DFT results

Ti$_3$SiO$_8$ (P2$_1$/c) | r²SCAN+U | shear modulus μ: 136 GPa | elastic modulus: 344 GPa
Na$_2$CoO$_3$ (Cmc2$_1$) | r²SCAN+U | shear modulus μ: 23 GPa | elastic modulus: 60 GPa
TlPm$_4$Se$_3$ (I4/mmm) | r²SCAN+rVV10 | shear modulus μ: 41.4 GPa | elastic modulus: 105 GPa
TaAs (P-6m2) | r2SCAN meta-GGA | shear modulus μ: 113 GPa | elastic modulus: 282 GPa
Sc$_2$Mo$_3$Mn$_4$Ga$_3$C$_6$ (P-62m) | r2SCAN meta-GGA | shear modulus μ: 109 GPa | elastic modulus: 267 GPa
Pa2AlC2 (Pnma) | r2SCAN meta-GGA | shear modulus μ: 60 GPa | elastic modulus: 159 GPa
CuSbTeSe (P3m1) | r²SCAN+rVV10 | shear modulus μ: 25 GPa | elastic modulus: 66 GPa
TaWMn$_4$Al$_4$Si$_8$ (Cmmm) | r2SCAN meta-GGA | shear modulus μ: 155 GPa | elastic modulus: 365 GPa